First-principles data

[r2SCAN+D3(BJ)-ATM] GeSi9C2 in Pmm2, V_Si⁰ defect (site 6 of 9), relative to the pure elements, supercell of 48 atoms: defect formation energy = 2.13 eV